Computed values

When Y2Ge2O7 (C2/m) (+2% biaxial strain in the (001) plane) is calculated with GW (G0W0@r²SCAN), the calculated min. direct gap is 6.292 eV.
We ran DFT-HSE06 on zincblende aluminum monophosphide (F-43m) (+1.2% uniaxial strain along [111]) and found that its calculated min. direct gap is 4.033 eV. When unstrained AlP (F-43m) is measured, the smallest direct gap is 3.62 eV.
When ScHOSe (P21/m) (on the lattice of YHOSe) is calculated with evGW@r²SCAN, the calculated min. direct gap is 4.548 eV.
We ran DFT-r2SCAN on layered perovskite K2SrTa2O7 and found that its calculated min. direct gap is 3.059 eV.